{"compound": "RhAlK2SeS3", "space_group": "Cm", "system": "superlattice with 2/2 periodicity", "method": "HSE06", "Rh–neighbour distance averaged over the 6 closest atoms [Å]": 2.432, "Al–neighbour distance averaged over the 6 closest atoms [Å]": 2.483}